Simulation summary

A15 Nb3Sn [Pm-3n], Ge substituting for Sn, 1 in 8; r2SCAN+rVV10+SOC; ΔE_sub -0.37 eV
Ag2GaGeTe4 [I-4, tetragonal], point defect Fe_Ga, 1 of 4 replaced; DFT-PBEsol; ΔE_sub 0.59 eV